First-principles data

bare C54-TiSi2(001), H2O adsorbed on a full inhibitor layer of aniline (bound by aniline → C6H6N* + H*; 4.5 per nm²), 1.57 nm² cell
functional: r2SCAN+rVV10
remark: the slab has a lower form
shortest adsorbate–surface O–Ti distance (O of the adsorbate, Ti of the surface): 2.20 Å
Bader net charge of the adsorbate: 0.00 e

bare TiN(100), MoO2Cl2 adsorbed on a full inhibitor layer of 2,2,6,6-tetramethyl-3,5-heptanedione (enol) (bound by Hthd → C11H19O2* + ½ H2; 1.7 per nm²), less one molecule per cell,, 1.78 nm² cell
functional: r2SCAN+rVV10
remark: its electronic state is in doubt
shortest adsorbate–surface O–Ti distance (O of the adsorbate, Ti of the surface): 1.90 Å
shortest adsorbate–surface Mo–N distance (Mo of the adsorbate, N of the surface): 2.04 Å
height of the precursor Mo atom above the topmost heavy atom of the undisturbed layer: -3.6 Å
Bader net charge of the adsorbate: -1.68 e